At the r²SCAN level, the (01-15) surface plane of Li2SrIn2Ge2 (R-3m) shows a work function of 3.61 eV.

At the r2SCAN, under hydrostatic pressure level, Fe5Pt2 (R-3m) shows a bulk modulus under hydrostatic pressure of 195 GPa.

According to HSE, Na2Mn3SiO6 (P31m) has a largest atomic moment of 4.02 μB, a magnetisation of 0.00 T and a lead of parallel spins over the best other order of -88 meV per magnetic atom.

According to r²SCAN, TaB6 (P-3m1) has a density of 7.11 g/cm³, an energy above competing phases of 183 meV/atom, a cohesive energy of 6.61 eV/atom and a states at Fermi level of 0.13 per eV per atom.